Computed values

[PET-MAD-S 1.6 (machine-learned potential)] ordered Hf₀.₅Ti₀.₅Ge [No. 51], -2.4% uniaxial strain along [001]: strain energy = 3.455 meV/atom, uniaxial stress σ (positive in tension) = -2.638 GPa
[GGA-PBE] Ba₃Ti₂SnO₉ [No. 38], +0.8% uniaxial strain along [001]: strain energy = 0.368 meV/atom, uniaxial stress σ (positive in tension) = 1.405 GPa
[GGA-PBEsol] Ba₃In₂O₆ [No. 139], -2.4% biaxial strain in the (100) plane: strain energy = 8.614 meV/atom, avg. in-plane stress (+ = tension) = -3.415 GPa
[PET-OMat-S (machine-learned potential)] ScBi₂FeO₆ [No. 146], +2.25% shear strain between [11-20] and [0001] (remark: not the ground state): strain energy = 0.948 meV/atom, shear stress = 1.003 GPa
[PET-OMat-S (machine-learned potential)] MgZnO2 [R-3m], +1.5% biaxial strain in the (0001) plane, other dimensions held: strain energy = 5.149 meV/atom, avg. in-plane stress (+ = tension) = 5.408 GPa
[SevenNet-0+D3(BJ) (machine-learned potential)] MgSiNSb [No. 156], +1% uniaxial strain along [0001] (remark: doubtful: it relaxed to a cell whose proportions differ from the given one's by over 8%): strain energy = 0.517 meV/atom, uniaxial stress σ (positive in tension) = 0.889 GPa
[r²SCAN] CuAu-I Al₀.₅Ga₀.₅As, +1% uniaxial strain along [100]: strain energy = 0.839 meV/atom, uniaxial stress σ (positive in tension) = 1.173 GPa
[rigid-ion Morse (force field)] MgZn2O3 [P3m1], +1.5% biaxial strain in the (10-10) plane: strain energy = 2.396 meV/atom, avg. in-plane stress (+ = tension) = 2.192 GPa
[r²SCAN] Ga2TeSe, sheet, +1% biaxial strain in its plane: strain energy = 1.520 meV/atom, average in-plane stress (tensile positive) = 0.867 N/m
[PET-MAD-S 1.6 (machine-learned potential)] ZnIn₂ [No. 140], +2.4% uniaxial strain along [001]: strain energy = 0.795 meV/atom, uniaxial stress σ (positive in tension) = 0.462 GPa
[MACE-MPA-0 (machine-learned potential)] ordered Cd₀.₅Zn₀.₅Se₀.₅Te₀.₅ [No. 160], +1.2% biaxial strain in the (10-10) plane: strain energy = 1.802 meV/atom, avg. in-plane stress (+ = tension) = 0.795 GPa
[MACE-MPA-0 (machine-learned potential)] ScNbGe₂ [No. 31], +1.5% biaxial strain in the (100) plane, other dimensions held: strain energy = 6.613 meV/atom, avg. in-plane stress (+ = tension) = 3.765 GPa